Within HSE06+D3(BJ), trigonal Ga2ZnGeO6 (P-3m1) is found to have a calculated band gap E_g of 1.27 eV.

orthorhombic ordered In0.25Al0.75P0.5Sb0.25As0.25 (Amm2) (pressure: 6 GPa) was studied in mBJ, where its calculated band gap E_g equals 0.26 eV.

Within SCAN, cubic BaCaAuAs (barium calcium gold arsenide) (F-43m) (with the lattice vectors of BaCaAuSb) is found to have a calculated band gap E_g of 0.74 eV.

Within HSE06, AlIn3N4 (P-43m) is found to have a calculated band gap E_g of 1.52 eV.